fluorinated silica glass (SiOF) at 7 at.% F (simulated as Si36F8O68), reaction Si-F + H2O → Si-OH + HF of one molecule with one Si-F bond, lowest found in a search over such bonds | rev-vdW-DF2 on r²SCAN+rVV10 geometries (remark: the same calculation in r2SCAN+rVV10 missed its lab check on reaction energies; the glass is a bond-switching model) | reaction energy ΔE (from the isolated molecule and bare glass, byproduct released as gas, negative if favorable): 0.21 eV
otherwise clean Ge(001)-2×1 with an in-plane strain of −1.5%, reaction Cl* + H* → HCl(g) (recombinative desorption) at the two atoms of one dimer (Ge-Cl and Ge-H), 2.48 nm² cell | HSE06-D3(BJ)//r²SCAN+rVV10 (remark: not checked against measurements) | energy change of reaction, final state = separated products: 1.89 eV | pre-desorption reaction energy (to adsorbed products): 1.56 eV | energy cost of desorbing the gaseous product from the surface: 0.33 eV
bare Cu(111), reaction Ta(NMe2)5 → Ta(NMe2)4* + NMe2* (Ta(NMe2)5 = pentakis(dimethylamido)tantalum), 0.88 nm² cell | RPBE//r²SCAN+rVV10 (remark: not checked against measurements) | ΔE_rxn (separated reactants → adsorbed products): 2.30 eV
non-crystalline TiO2 with 4.1 surface OH groups per square nanometer, reaction [C2H5O]* + Ru(tmm)(CO)3 → [C2H5O]Ru(tmm)(CO)2* + CO (Ru(tmm)(CO)3 = tricarbonyl(trimethylenemethane)ruthenium) at a full inhibitor layer of ethanol (bound by EtOH + OH* → C2H5O* + H2O; 4.1 per nm²), 1.46 nm² cell | ωB97M-V//r²SCAN+rVV10 (remark: not checked against measurements; one patch of a glass that a learned potential made) | ΔE_rxn (separated reactants → adsorbed products): 0.39 eV